## CsP₄N₇ [No. 62]
r2SCAN results
maximum polar LO phonon wavenumber: 1373 cm-1

## CrZrNbO₆ [No. 102]
r2SCAN+U and HSE06 results
maximum polar LO phonon wavenumber: 797 cm-1

## Mo₂O₃ [No. 167]
r2SCAN+U and HSE06 results
maximum polar LO phonon wavenumber: 655 cm-1

## C3H8CaNO7P [P21]
r2SCAN and r2SCAN+rVV10 results
maximum polar LO phonon wavenumber: 3522 cm-1